Simulation summary

| Compound | Space group | Case | Functional | Result |
|---|---|---|---|---|
| Ba2HfO4 | Pbam | - | r²SCAN+rVV10 | cell volume per atom 16.6 Å3/atom |
| Zn3Al2Se6 | R3, no. 146 | - | HSE06 | calculated band gap E_g 2.91 eV |
| NiHfBr6 | P-31c, no. 163 | - | HSE06 | calculated band gap E_g 3.72 eV |
| Cs2Zr(BO3)2 | R-3m, no. 166 | (0001)-oriented surface | r2SCAN | surface energy per unit area 0.07 J m-2 |